compound; system; functional; remark; change in conduction band offset at the top electrode relative to the stoichiometric interface [eV]
shorted FeCAP made of (111)-oriented Pca21 Hf₀.₅Zr₀.₅O₂ and Ru(0001) electrodes; 6 cation planes thick, ordered alloy, hcp Ru strained to fit the film, abrupt single-domain model, polarization counted from cubic fluorite, with 1/2 O removed and 1/2 F added for each outermost cation at its top interface, polarized toward the top interface; PBEsol on r2SCAN+rVV10 geometries; not checked against measurements; -0.13
a shorted capacitor of polar (Pca21) Hf0.5Zr0.5O2 (001) between Mo(110) electrodes; 8 cation planes thick, ordered alloy, bcc Mo strained to fit the film, abrupt single-domain model, polarization counted from cubic fluorite, with 1/2 H added for each outermost cation at its top interface, polarized toward the top interface; r2SCAN+rVV10; not checked against measurements; 0.41
shorted FeCAP made of (001)-oriented Pca21 Hf₀.₅Zr₀.₅O₂ and W(110) electrodes; ordered-alloy slab of 8 cation planes, bcc W strained to fit the slab, abrupt single-domain approximation, all terminating cations at the upper interface exchanged for Al with 1/2 O taken out there for each, upward polarization with respect to cubic fluorite; LDA on r2SCAN+rVV10 geometries; not checked against measurements; -0.38
tetragonal PbTiO₃(001) film (space group P4mm) between two short-circuited RuO₂-terminated SrRuO₃(001) electrodes; 17 cation planes thick, ending in PbO, cubic perovskite SrRuO3 strained to fit the film, abrupt single-domain model, with Sr in place of all the outermost cations at its top interface, polarized away from the top interface; r2SCAN+rVV10; "not checked against measurements; sensitive to spin; a band edge is near the Fermi level in r2SCAN+rVV10, so carriers may spill into the film; a band edge is near the Fermi level in r2SCAN+rVV10, so carriers may spill into the film in the reference capacitor"; 0.31